Calculated properties

formula, system, theory, remark, result
aqueous cleavage of the Ge-O bond of Ge(GeH3)3-OH (a cluster model of germanium) by OH⁻, "associative pathway, 3 additional explicit waters, etchant concentration 1 mol/L", ωB97M-V/C-PCM//B3LYP-D4, "this method missed its lab check; rough, as its top isn't a saddle", "Gibbs energy barrier at 25 °C (largest rise from the reactants or any minimum reached first) 44.3 kJ/mol; log10 of the Eyring rate per bond in s⁻¹ (25 °C, 1 mol/L of etchant) 5.0"
"breaking of the zinc–oxygen bond by aqueous OH⁻ in the Zn(OH)(H2O)2–OSn(OH)3 cluster model of indium, gallium, zinc or tin oxide (for example IGZO or ITO)", "3 extra explicit H2O, [etchant] = 1 M, hydrolysis pathway", ωB97M-V/C-PCM//B3LYP-D4, "this method missed its lab check; the metal has fewer neighbors than in many solids, so may react far more easily than its film; the metal may hold too few waters; ωB97M-V's barriers on metals are below measured ones; forms with a further bridge, which can be much lower, were left out", "Gibbs energy barrier at 25 °C (largest rise from the reactants or any minimum reached first) 49.6 kJ/mol; log10 of the Eyring rate per bond in s⁻¹ (25 °C, 1 mol/L of etchant) 4.1"
the aqueous cleavage of the Al-As bond of Al(OH)2(H2O)-AsH2 (a cluster model of AlAs) by water, "3 further explicit waters, in pure water, an alternative to the lowest path found, hydrolysis", PBE0-D3(BJ)/SMD//B3LYP-D4, "this method missed its lab check; the metal has fewer neighbors than in many solids, so may react far more easily than its film; the metal may hold too few waters; ωB97M-V's barriers on metals are below measured ones", Gibbs energy barrier at 25 °C (largest rise from the reactants or any minimum reached first) 45.9 kJ/mol
reaction in which H2O2 oxidises the Ge–Ge bond of the germanium model fragment GeH2(GeH3)-GeH3 in an aqueous medium, "single-step oxidation in 1 M etchant, 4 extra water molecules treated explicitly", ωB97M-V/C-PCM//B3LYP-D4, this method missed its lab check; ωB97M-V's barriers for Ge and SiGe are far above those from measured etch rates, "Gibbs energy barrier at 25 °C (largest rise from the reactants or any minimum reached first) 168.3 kJ/mol; log10 of the Eyring rate per bond in s⁻¹ (25 °C, 1 mol/L of etchant) -16.7"
Y-O bond breaking by HF(aq) plus H3O⁺(aq) in Y2O3 modeled as an Y(OH)2(H2O)-OY(OH)2(H2O) cluster, "1 M pre-complexed etchant, +3 explicit H2O, new metal-ligand bond forms first", LC-ωPBE-D3(BJ)/SMD//B3LYP-D4, "this method missed its lab check; the metal has fewer neighbors than in many solids, so may react far more easily than its film; the metal may hold too few waters; ωB97M-V's barriers on metals are below measured ones; forms with a further bridge, which can be much lower, were left out", "Gibbs energy barrier at 25 °C (largest rise from the reactants or any minimum reached first) 42.0 kJ/mol; log10 of the Eyring rate per bond in s⁻¹ (25 °C, 1 mol/L of preassociated etchant) 5.4"
"the aqueous oxidation of the Ge-Ge bond of Ge(OH)2-Ge on an edge of a ten-atom cage cut from germanium and capped with H, as on a (100) face (a cluster model of germanium) by peracetic acid", "3 further explicit waters, etchant at 1 mol/L, multistep oxidation", ωB97M-V/SMD//B3LYP-D4, "this method missed its lab check; B3LYP-D4 and ωB97M-V disagree, so the saddle may be misplaced; probably too high, as this functional overestimates saddles with a long O-O bond; ωB97M-V's barriers for Ge and SiGe are far above those from measured etch rates", "Gibbs energy barrier at 25 °C (largest rise from the reactants or any minimum reached first) 98.2 kJ/mol; log10 of the Eyring rate per bond in s⁻¹ (25 °C, 1 mol/L of etchant) -4.4; log10 of the second-order Eyring rate constant per bond in L mol⁻¹ s⁻¹ (25 °C, dilute limit) -4.4"
Si-Si bond of the silicon cluster model SiH3-SiH3 undergoing oxidation by HO2⁻ in aqueous solution, "1 mol L⁻¹ etchant, stepwise oxidation mechanism, no extra explicit waters", ωB97M-V/C-PCM//B3LYP-D4, this method missed its lab check; with so few waters the barrier may be far off, "Gibbs energy barrier at 25 °C (largest rise from the reactants or any minimum reached first) 38.3 kJ/mol; log10 of the Eyring rate per bond in s⁻¹ (25 °C, 1 mol/L of etchant) 6.1"
"aqueous cleavage of the Si-H bond of Si(OH)-H on an edge of a ten-atom cage cut from silicon and capped with H, as on a (100) face (a cluster model of silicon) by OH⁻ with N(CH3)4⁺", "microsolvated by 3 additional H2O, c(preassociated etchant) = 1 mol/L, associative path", ωB97M-V/C-PCM//B3LYP-D4, this method missed its lab check, "Gibbs energy barrier at 25 °C (largest rise from the reactants or any minimum reached first) 50.8 kJ/mol; log10 of the Eyring rate per bond in s⁻¹ (25 °C, 1 mol/L of preassociated etchant) 3.9"